We ran r2SCAN on SrZrTiIr2 (I-4m2) (remark: metallic, and in good metals electrons carry most of the heat) and found that its Pugh's ductility index (B/G) is 4.26, its P-wave velocity V<sub>P</sub> is 4.12 km/s, its transverse elastic wave velocity v<sub>t</sub> is 1.74 km/s, its v<sub>m</sub> is 1.97 km/s, its T<sub>D</sub> is 210 K and its minimum lattice thermal conductivity is 0.54 W/(m K).
We ran r²SCAN+U on HfTaMoO<sub>6</sub> (hafnium tantalum molybdenum oxide) (P-31c, trigonal) and found that its Pugh's ductility index (B/G) is 1.97, its P-wave velocity V<sub>P</sub> is 6.13 km/s, its transverse elastic wave velocity v<sub>t</sub> is 3.37 km/s, its v<sub>m</sub> is 3.76 km/s, its T<sub>D</sub> is 488 K and its minimum lattice thermal conductivity is 1.4 W/(m K).
We ran r²SCAN+U on BiCu<sub>3</sub>Co<sub>4</sub>O<sub>12</sub> (bismuth copper cobalt oxide) (Im-3, cubic) and found that its Pugh's ductility index (B/G) is 1.86, its P-wave velocity V<sub>P</sub> is 7.43 km/s, its transverse elastic wave velocity v<sub>t</sub> is 4.16 km/s, its v<sub>m</sub> is 4.63 km/s, its T<sub>D</sub> is 660 K and its minimum lattice thermal conductivity is 2.0 W/(m K).
When the Ti-Zn-Al compound TiZn<sub>6</sub>Al (Cmmm, orthorhombic) is calculated with r2SCAN (remark: metallic, and in good metals electrons carry most of the heat), the Pugh's ductility index (B/G) is 2.03, the P-wave velocity V<sub>P</sub> is 4.90 km/s, the transverse elastic wave velocity v<sub>t</sub> is 2.67 km/s, the v<sub>m</sub> is 2.98 km/s, the T<sub>D</sub> is 362 K and the minimum lattice thermal conductivity is 0.95 W/(m K).
We ran r2SCAN on KLi6IrO6 (R-3m) and found that its Pugh's ductility index (B/G) is 1.95, its P-wave velocity V<sub>P</sub> is 6.16 km/s, its transverse elastic wave velocity v<sub>t</sub> is 3.40 km/s, its v<sub>m</sub> is 3.79 km/s, its T<sub>D</sub> is 528 K and its minimum lattice thermal conductivity is 1.6 W/(m K).
We ran r2SCAN on La<sub>2</sub>Co<sub>2</sub>Sn<sub>2</sub>C (lanthanum cobalt tin carbide) (C2/m, monoclinic) (remark: metallic, and in good metals electrons carry most of the heat) and found that its Pugh's ductility index (B/G) is 2.22, its P-wave velocity V<sub>P</sub> is 4.33 km/s, its transverse elastic wave velocity v<sub>t</sub> is 2.30 km/s, its v<sub>m</sub> is 2.57 km/s, its T<sub>D</sub> is 278 K and its minimum lattice thermal conductivity is 0.66 W/(m K).
We ran r2SCAN on LiHoGe (lithium holmium germanide) (P-62m, hexagonal) (remark: metallic, and in good metals electrons carry most of the heat) and found that its Pugh's ductility index (B/G) is 1.23, its P-wave velocity V<sub>P</sub> is 4.50 km/s, its transverse elastic wave velocity v<sub>t</sub> is 2.81 km/s, its v<sub>m</sub> is 3.09 km/s, its T<sub>D</sub> is 340 K and its minimum lattice thermal conductivity is 0.76 W/(m K).
We ran r2SCAN on Hf<sub>2</sub>ZrPt<sub>4</sub>Sb<sub>4</sub> (hafnium zirconium platinum antimonide) (I-42m, tetragonal) and found that its Pugh's ductility index (B/G) is 2.35, its P-wave velocity V<sub>P</sub> is 4.19 km/s, its transverse elastic wave velocity v<sub>t</sub> is 2.18 km/s, its v<sub>m</sub> is 2.44 km/s, its T<sub>D</sub> is 255 K and its minimum lattice thermal conductivity is 0.59 W/(m K).
When Pd<sub>5</sub>Bi<sub>2</sub>Sb<sub>2</sub> (palladium bismuth antimonide) (C2/m, monoclinic) is calculated with r2SCAN (remark: metallic, and in good metals electrons carry most of the heat), the Pugh's ductility index (B/G) is 5.13, the P-wave velocity V<sub>P</sub> is 3.07 km/s, the transverse elastic wave velocity v<sub>t</sub> is 1.21 km/s, the v<sub>m</sub> is 1.37 km/s, the T<sub>D</sub> is 150 K and the minimum lattice thermal conductivity is 0.42 W/(m K).
When UNi2Sn (Fm-3m) is calculated with r2SCAN (remark: metallic, and in good metals electrons carry most of the heat), the Pugh's ductility index (B/G) is 3.63, the P-wave velocity V<sub>P</sub> is 3.98 km/s, the transverse elastic wave velocity v<sub>t</sub> is 1.79 km/s, the v<sub>m</sub> is 2.01 km/s, the T<sub>D</sub> is 233 K and the minimum lattice thermal conductivity is 0.63 W/(m K).
When CaPt2 (P63/mmc) is calculated with r2SCAN (remark: metallic, and in good metals electrons carry most of the heat), the Pugh's ductility index (B/G) is 2.74, the P-wave velocity V<sub>P</sub> is 4.12 km/s, the transverse elastic wave velocity v<sub>t</sub> is 2.04 km/s, the v<sub>m</sub> is 2.29 km/s, the T<sub>D</sub> is 257 K and the minimum lattice thermal conductivity is 0.65 W/(m K).
We ran r²SCAN+rVV10 on La6Sb5S (C2/m) (remark: metallic, and in good metals electrons carry most of the heat) and found that its Pugh's ductility index (B/G) is 1.73, its P-wave velocity V<sub>P</sub> is 4.18 km/s, its transverse elastic wave velocity v<sub>t</sub> is 2.39 km/s, its v<sub>m</sub> is 2.65 km/s, its T<sub>D</sub> is 246 K and its minimum lattice thermal conductivity is 0.48 W/(m K).